We ran r²SCAN on Li₂AgZnF₈ (lithium silver zinc fluoride) in Cmmm, No. 65 and found that its magnetization M is 0.1 μ_B/atom. We ran r²SCAN+U on CsLiCeCl₅ (cesium lithium cerium chloride) in C2/c, No. 15 and found that its magnetization M is 0.0 μ_B/atom. When CaLa₂Cu₂O₆ (calcium lanthanum copper oxide) in I4/mmm, No. 139 is calculated with r²SCAN, the magnetization M is 0.0 μ_B/atom. When Li₃CoMnO₅ (lithium cobalt manganese oxide) in C2/m, No. 12 is calculated with r²SCAN+U, the magnetization M is 0.0 μ_B/atom. When Y₂NbFeSi₂ (yttrium niobium iron silicide) in P-4m2, No. 115 is calculated with r²SCAN, the magnetization M is 0.3 μ_B/atom. When K₃Li₂HgF₈ (potassium lithium mercury fluoride) in P-3m1, No. 164 is calculated with r²SCAN, the magnetization M is 0.1 μ_B/atom. We ran r²SCAN on Fe₂IrSi (iron iridium silicide) in F-43m, No. 216 and found that its magnetization M is 1.3 μ_B/atom. When Cu4ZnFeGe2S8 in Amm2 is calculated with r²SCAN, the magnetization M is 0.0 μ_B/atom. We ran r²SCAN+U on CsCr3O8 in Pnma and found that its magnetization M is 0.0 μ_B/atom. When BaCu(SeO₄)₂ in P-1, No. 2 is calculated with r²SCAN, the magnetization M is 0.0 μ_B/atom. When NaBaCrCl6 in P312 is calculated with r²SCAN+U+rVV10, the magnetization M is 0.0 μ_B/atom. We ran r²SCAN on Rb₃Cr₂US₆ (rubidium chromium uranium sulfide) in C2/m, No. 12 and found that its magnetization M is 0.8 μ_B/atom. When CsCo₂F₆ (cesium cobalt fluoride) in I4₁/amd, No. 141 is calculated with r²SCAN+U, the magnetization M is 0.0 μ_B/atom. When Na₆NiCl₈ (sodium nickel chloride) in Fm-3m, No. 225 is calculated with r²SCAN+U, the magnetization M is 0.0 μ_B/atom. We ran r²SCAN on Sc6IrSb2 in P-62m and found that its magnetization M is 0.4 μ_B/atom. We ran r²SCAN on La₃NiAu intermetallic in C2/m, No. 12 and found that its magnetization M is 0.1 μ_B/atom. When K2BiNpS4 in P2/m is calculated with r²SCAN+rVV10, the magnetization M is 0.0 μ_B/atom. When Rb₄TlCu₃F₁₂ (rubidium thallium copper fluoride) in Im-3m, No. 229 is calculated with r²SCAN+U, the magnetization M is 0.1 μ_B/atom. We ran r²SCAN on Zr₂Co₅AlB₂ (zirconium cobalt aluminum boride) in P4/mbm, No. 127 and found that its magnetization M is 0.2 μ_B/atom. We ran r²SCAN on Mn₃Cr₃S₈ (manganese chromium sulfide) in R-3m, No. 166 and found that its magnetization M is 0.9 μ_B/atom. We ran r²SCAN+rVV10 on Y3ScC2 in C2/m and found that its magnetization M is 0.1 μ_B/atom. When NaUCl₆ (sodium uranium chloride) in C2/m, No. 12 is calculated with r²SCAN+rVV10, the magnetization M is 0.1 μ_B/atom. We ran r²SCAN on NaCaGdF6 in P3 and found that its magnetization M is 0.0 μ_B/atom. When Tl₂MgMnBr₆ (thallium magnesium manganese bromide) in P2₁/c, No. 14 is calculated with r²SCAN+U+rVV10, the magnetization M is 0.0 μ_B/atom. When HgNpGe₂O₈ in C2/m, No. 12 is calculated with r²SCAN, the magnetization M is 0.0 μ_B/atom. When NaCoF4 in P21/c is calculated with r²SCAN+U, the magnetization M is 0.0 μ_B/atom. We ran r²SCAN on YMnInS₃ (yttrium manganese indium sulfide) in Pnma, No. 62 and found that its magnetization M is 0.0 μ_B/atom. When K₂CdFeF₆ (potassium cadmium iron fluoride) in I4/mmm, No. 139 is calculated with r²SCAN+U, the magnetization M is 0.0 μ_B/atom. We ran r²SCAN+rVV10 on C₁₄H₈CuN₆O₂ in P-1, No. 2 and found that its magnetization M is 0.0 μ_B/atom. We ran r²SCAN+U on SrPb₂NpO₆ (strontium lead neptunium oxide) in R3, No. 146 and found that its magnetization M is 0.1 μ_B/atom. When Mn2RhPt in I4/mmm is calculated with r²SCAN, the magnetization M is 0.0 μ_B/atom. When Li2USnSe4 in P2/m is calculated with r²SCAN, the magnetization M is 0.2 μ_B/atom.